Simulation summary

[r2SCAN0] rhombohedral GaAl5N5P (space group R3, No. 146), O incorporated on the N sublattice (O_N) (site 2 of 3), substituted fraction x = 1/10: computed electronic gap between occupied and empty levels = 2.353 eV, total magnetic moment per cell = 1 μ_B, max. atomic spin moment ms = 0.300 μ_B
[vdW-DF2] hexagonal In9Ga3SbSe11 (space group P-62m, No. 189), mid pair: computed electronic gap between occupied and empty levels = 0.067 eV